With r²SCAN, we obtain for Ga solute in MoP [P-6m2] (Δμi ≤ 0 and vacancy E_f ≥ 0 as the only bounds on the rich limits, no limits from other compounds) (remark: this method missed its lab check; this route is in doubt) an activation energy for Mo-vacancy-mediated diffusion at equilibrium under Mo-rich conditions, referenced to the most stable site of 9.06 eV and an activation energy for Mo-vacancy-mediated diffusion at equilibrium under P-rich conditions, referenced to the most stable site of 4.82 eV.
With RPBE on r2SCAN geometries, we obtain for Ga solute in MoN [Pnma] (Δμi ≤ 0 and vacancy E_f ≥ 0 as the only bounds on the rich limits, no limits from other compounds) (remark: the same calculation in r2SCAN missed its lab check; the perfect host can distort, which makes this less sure; this route is in doubt) an activation energy for Mo-vacancy-mediated diffusion at equilibrium under Mo-rich conditions, referenced to the most stable site of 2.94 eV and an activation energy for Mo-vacancy-mediated diffusion at equilibrium under N-rich conditions, referenced to the most stable site of 2.51 eV.
With PBEsol on r2SCAN geometries, we obtain for dissolved Sc in Mo2C [Pbcn] (rich limits set by the pure elements or spontaneous vacancies, ignoring other compounds) (remark: the same calculation in r2SCAN missed its lab check) an activation energy for Mo-vacancy-mediated diffusion at equilibrium under Mo-rich conditions, referenced to the most stable site of 5.64 eV and an activation energy for Mo-vacancy-mediated diffusion at equilibrium under C-rich conditions, referenced to the most stable site of 5.34 eV.
Calculations on dissolved Mg in Mo3Al [Pm-3n] (rich limits set by the pure elements or spontaneous vacancies, ignoring other compounds) with RPBE on r2SCAN geometries (remark: the same calculation in r2SCAN missed its lab check; this route is in doubt) yield an activation energy for Mo-vacancy-mediated diffusion at equilibrium under Mo-rich conditions, referenced to the most stable site of 6.49 eV and an activation energy for Mo-vacancy-mediated diffusion at equilibrium under Al-rich conditions, referenced to the most stable site of 5.31 eV.
Calculations on Li solute in Mo3Si [Pm-3n] (Δμi ≤ 0 and vacancy E_f ≥ 0 as the only bounds on the rich limits, no limits from other compounds) with optB86b-vdW on r2SCAN geometries (remark: the same calculation in r2SCAN missed its lab check) yield an activation energy for Mo-vacancy-mediated diffusion at equilibrium under Mo-rich conditions, referenced to the most stable site of 4.66 eV and an activation energy for Mo-vacancy-mediated diffusion at equilibrium under Si-rich conditions, referenced to the most stable site of 3.86 eV.
Calculations on Pt solute in MoC [P-6m2] (Δμi ≤ 0 and vacancy E_f ≥ 0 as the only bounds on the rich limits, no limits from other compounds) with r²SCAN (remark: this method missed its lab check) yield an activation energy for Mo-vacancy-mediated diffusion at equilibrium under Mo-rich conditions, referenced to the most stable site of 8.52 eV and an activation energy for Mo-vacancy-mediated diffusion at equilibrium under C-rich conditions, referenced to the most stable site of 8.10 eV.